DFT results

Calculations on S in-diffusion at Si-terminated PtSi(011) (lattice setting b < a < c, 1.3 × 10¹⁴ S atoms/cm², initial state the most stable site at depth ≤ 2.37 Å, final state the most stable site at depth 2.37–4.73 Å) with rev-vdW-DF2 (remark: not checked against measurements; a host atom moved far off its site; metastable, as a structure with a displaced host atom lies lower; the saddle leads to a state with a displaced host atom; not the effective barrier, as the route passes a lower minimum that would trap the atom) yield an E$_{TS}$ − E$_{IS}$ without zero-point energy of 0.96 eV.